Within PBEsol, SnPdAu₂ in I4̄m2, #119 is found to have a V/N of 17.4 A^3/atom.
Pt₂TiZrCa in I4̄m2, #119 was studied in PBEsol, where its V/N equals 21.2 A^3/atom.
Within HSE06+D3, LaCl2Br in R-3m is found to have a V/N of 28.1 A^3/atom.
Within GFN1-xTB (tight binding), Si3C in C2/m (-1.5% biaxial strain in the (001) plane) is found to have a V/N of 16.1 A^3/atom.
WTiBaO₆ in P312, #149 was studied in MS1, where its V/N equals 15.1 A^3/atom.
TlSnI₃ (thallium tin triiodide) in R3̄, #148 was studied in rVV10, where its V/N equals 45.3 A^3/atom.
Zn₃AsBr₃ in Pm, #6 was studied in r²SCAN, where its V/N equals 27.5 A^3/atom.
ZrNb3C2N2 in P3m1 was studied in BEEF-vdW, where its V/N equals 11.7 A^3/atom.
Sn₂Rh₂Ca in Fmmm, #69 was studied in PBEsol, where its V/N equals 21.2 A^3/atom.
Within HISS, CuPt-ordered In₂PAs is found to have a V/N of 26.5 A^3/atom.
SnScTe in P4/nmm, #129 (+1% biaxial strain in the (001) plane) was studied in PBEsol, where its V/N equals 24.5 A^3/atom.
YCoGe in P4/nmm was studied in PET-OMat-S (machine-learned potential), where its V/N equals 18.3 A^3/atom.